Calculated properties

DFT-r2SCAN predicts that tetragonal HoTiGe (space group P4/nmm) has a g(E_F) of 0.38 per eV per atom.

DFT-r2SCAN predicts that orthorhombic Sc2MgZr5 (space group Amm2) has a g(E_F) of 1.22 per eV per atom.

r²SCAN+U gives cubic CaCu3Ni4O12 (space group Im-3) a g(E_F) of 0.19 per eV per atom.

DFT-r2SCAN predicts that tetragonal Ca2MgPt4Sn3 (space group P-4m2) has a g(E_F) of 0.51 per eV per atom.